{"formula": "HfZr₂TiTe₈", "sg": "P2/m, #10", "xc": "r2SCAN+D3(BJ)", "volume [Å³/atom]": 29.8}
{"formula": "BiAsSe2S", "sg": "C2/m", "xc": "rev-vdW-DF2", "volume [Å³/atom]": 24.9}
{"formula": "HCdOF", "sg": "Pmn21", "xc": "PBEsol", "volume [Å³/atom]": 11.4}
{"formula": "KRbSnI₆", "sg": "Pc, #7", "xc": "r2SCAN", "volume [Å³/atom]": 43.7}
{"formula": "La4PdPtN4", "sg": "Cmmm", "xc": "SevenNet-l3i5 (machine-learned potential)", "volume [Å³/atom]": 18.3}
{"formula": "Li3Hg2In3Se8", "sg": "P-4", "xc": "vdW-DF2", "volume [Å³/atom]": 29.6}
{"formula": "Mn2FeGeN", "sg": "I4/mcm", "xc": "BEEF-vdW", "remark": "doubtful: a missing or small moment may come from starting with too little spin, or none", "volume [Å³/atom]": 10.6}
{"formula": "BaSrTi₂O₆", "sg": "P4mm, #99", "xc": "rigid-ion Morse (force field)", "remark": "doubtful", "volume [Å³/atom]": 12.4}